First-principles data

r2SCAN+rVV10 predicts that W3MoSe8 [P-6m2] has a ρ of 8.57 g/cm³, an energy relative to competing phases of 1 meV/atom and a cohesive energy of 5.05 eV per atom.
rev-vdW-DF2 predicts that HfTe4 [P4/mcc] has a ρ of 7.41 g/cm³, an energy relative to competing phases of 7 meV/atom and a total density of states (TDOS) at EF of 0.25 per eV per atom.
r²SCAN gives ZrTiIr [Imma] a ρ of 10.48 g/cm³, an energy relative to competing phases of -48 meV/atom, a cohesive energy of 6.67 eV per atom and a total density of states (TDOS) at EF of 0.72 per eV per atom.
r2SCAN+rVV10 predicts that Pt2Bi3Sb [P21] has a ρ of 12.74 g/cm³, a cohesive energy of 4.11 eV per atom and a total density of states (TDOS) at EF of 0.233 per eV per atom.
r2SCAN+rVV10 gives CuHgSeCl [Pbam] a ρ of 6.72 g/cm³, an energy relative to competing phases of 9 meV/atom and a cohesive energy of 2.68 eV per atom. In the lab, CuHgSeCl (orthorhombic) shows a density of 6.71 g/cm³.
r2SCAN+rVV10 predicts that InSe [P63mc] has a ρ of 5.45 g/cm³, an energy relative to competing phases of -41 meV/atom and a cohesive energy of 3.33 eV per atom. Experiment gives InSe (phase not stated) a density of 5.55 g/cm³.
r²SCAN gives ZrSb [Cmcm] a ρ of 7.44 g/cm³, an energy relative to competing phases of -47 meV/atom, a cohesive energy of 4.93 eV per atom and a total density of states (TDOS) at EF of 0.63 per eV per atom.
r2SCAN+rVV10 gives Tl2SiSe3 [P-1] a ρ of 6.51 g/cm³, an energy relative to competing phases of -7 meV/atom and a cohesive energy of 3.48 eV per atom. Measurements on Tl2SiSe3 (P-1) find a density of 6.49 g/cm³ (triclinic, X-ray density).
r2SCAN+rVV10 gives Li4TiO4 [Cmcm] a ρ of 2.64 g/cm³, an energy relative to competing phases of 4 meV/atom and a cohesive energy of 5.14 eV per atom.
r²SCAN predicts that CaAgIn4 [Cmcm] has a ρ of 6.79 g/cm³, an energy relative to competing phases of 16 meV/atom, a cohesive energy of 2.74 eV per atom and a total density of states (TDOS) at EF of 0.29 per eV per atom.
r2SCAN+rVV10 gives AgPt2Se2S2 [P2/m] a ρ of 8.44 g/cm³, an energy relative to competing phases of 3 meV/atom and a cohesive energy of 4.24 eV per atom.
r²SCAN predicts that Ba2Tl3Sn [Cm] has a ρ of 8.06 g/cm³, an energy relative to competing phases of 31 meV/atom, a cohesive energy of 2.80 eV per atom and a total density of states (TDOS) at EF of 0.51 per eV per atom.
r2SCAN+rVV10 predicts that Er3ScS6 [P21/m] has a ρ of 5.74 g/cm³ and an energy relative to competing phases of -2 meV/atom.
r²SCAN gives CaBi2O6 [P-31m] a ρ of 6.93 g/cm³, an energy relative to competing phases of 29 meV/atom and a cohesive energy of 4.08 eV per atom.
r²SCAN gives Na2Sn3 [Fdd2] a ρ of 4.58 g/cm³, an energy relative to competing phases of 71 meV/atom, a cohesive energy of 2.55 eV per atom and a total density of states (TDOS) at EF of 0.27 per eV per atom.
r²SCAN predicts that Mn7Pd9 [I4/mmm] has a ρ of 9.43 g/cm³, an energy relative to competing phases of -9 meV/atom, a cohesive energy of 4.24 eV per atom and a total density of states (TDOS) at EF of 0.25 per eV per atom.
r²SCAN predicts that antiperovskite Yb3PbO has a ρ of 11.22 g/cm³, an energy relative to competing phases of -57 meV/atom, a cohesive energy of 4.06 eV per atom and a total density of states (TDOS) at EF of 0.29 per eV per atom.
r²SCAN gives O'3-NaNiO2 [C2/m] a ρ of 4.83 g/cm³, an energy relative to competing phases of -24 meV/atom and a cohesive energy of 4.26 eV per atom. As measured, NaNiO2 (C2/m) has a density of 4.72 g/cm³ (monoclinic low-temperature form).
r²SCAN predicts that NaSrBP2O8 [Cc] has a ρ of 3.07 g/cm³, an energy relative to competing phases of 22 meV/atom and a cohesive energy of 5.66 eV per atom.
r²SCAN gives Ag2InGaO4 [P2/m] a ρ of 7.23 g/cm³, an energy relative to competing phases of 27 meV/atom and a cohesive energy of 4.08 eV per atom.
GGA-PBEsol gives Sc2Zr3N4 [P-3m1] a ρ of 6.03 g/cm³, an energy relative to competing phases of 40 meV/atom and a total density of states (TDOS) at EF of 0.35 per eV per atom.
r²SCAN gives Bi6GaO12 [R-3] a ρ of 9.16 g/cm³, an energy relative to competing phases of 141 meV/atom, a cohesive energy of 3.84 eV per atom and a total density of states (TDOS) at EF of 0.56 per eV per atom.
r²SCAN gives Y2W2C3 [C2/m] a ρ of 9.34 g/cm³, an energy relative to competing phases of -31 meV/atom, a cohesive energy of 7.14 eV per atom and a total density of states (TDOS) at EF of 0.21 per eV per atom.
r2SCAN+rVV10 gives Bi4GeTe7 [P-3m1] a ρ of 7.44 g/cm³, an energy relative to competing phases of 11 meV/atom and a cohesive energy of 2.87 eV per atom. When Bi4GeTe7 (P-3m1) is measured, the density is 7.61 g/cm³ (hexagonal).